{"formula": "SnSSe", "sg": "P21/m", "xc": "PBE+D3(BJ)", "unit-cell edge length a [Å]": 5.918, "cell parameter along the b axis [Å]": 3.751, "c lattice constant [Å]": 6.484, "crystallographic density Dx [g/cm³]": 5.301, "average nearest-neighbor distance [Å]": 2.629, "cell angle beta (conventional cell) [deg]": 90.52}
{"formula": "MoWO6", "sg": "P4mm", "case": "+2.4% biaxial strain in the (110) plane", "xc": "DFT (PBEsol)", "unit-cell edge length a [Å]": 5.358, "c lattice constant [Å]": 4.059, "crystallographic density Dx [g/cm³]": 5.356, "min. Mo–1NN distance [Å]": 1.712, "ε⊥ (normal to the (110) plane) [%]": -0.350}
{"formula": "TaWGe2Si2", "sg": "C2/m", "xc": "DFT (PBEsol)", "unit-cell edge length a [Å]": 8.770, "cell parameter along the b axis [Å]": 3.283, "c lattice constant [Å]": 6.560, "crystallographic density Dx [g/cm³]": 10.74, "average nearest-neighbor distance [Å]": 2.677, "cell angle beta (conventional cell) [deg]": 112.0}
{"formula": "MgHfTiO5", "sg": "Amm2", "xc": "DFT (PBEsol)", "unit-cell edge length a [Å]": 10.16, "cell parameter along the b axis [Å]": 3.854, "c lattice constant [Å]": 9.980, "crystallographic density Dx [g/cm³]": 5.620, "average nearest-neighbor distance [Å]": 1.952, "min. Hf–1NN distance [Å]": 1.968}
{"formula": "Pd2PtCo3O6", "sg": "C2/m", "case": "at 2.5 GPa", "xc": "DFT (PBE)", "unit-cell edge length a [Å]": 11.99, "cell parameter along the b axis [Å]": 2.844, "c lattice constant [Å]": 8.858, "crystallographic density Dx [g/cm³]": 9.052, "average nearest-neighbor distance [Å]": 1.929, "min. Pt–1NN distance [Å]": 1.997}
{"formula": "SiGe", "sg": "I-4m2", "case": "-1.6% biaxial strain in the (001) plane", "xc": "DFT (PBEsol)", "unit-cell edge length a [Å]": 3.860, "c lattice constant [Å]": 16.82, "crystallographic density Dx [g/cm³]": 4.004, "average nearest-neighbor distance [Å]": 2.375, "min. Si–1NN distance [Å]": 2.355, "distance from Si to its farthest first-shell neighbor [Å]": 2.383}
{"formula": "Pb5CdTe6", "sg": "C2/m", "case": "+1% uniaxial strain along [100]", "xc": "DFT (PBEsol)", "unit-cell edge length a [Å]": 7.875, "cell parameter along the b axis [Å]": 13.48, "c lattice constant [Å]": 7.782, "crystallographic density Dx [g/cm³]": 8.165, "average nearest-neighbor distance [Å]": 3.118, "min. Cd–1NN distance [Å]": 3.052}
{"formula": "CuMnP2O7", "sg": "P21", "xc": "PBE+U", "unit-cell edge length a [Å]": 5.063, "cell parameter along the b axis [Å]": 8.685, "c lattice constant [Å]": 6.976, "cell angle beta (conventional cell) [deg]": 109.6}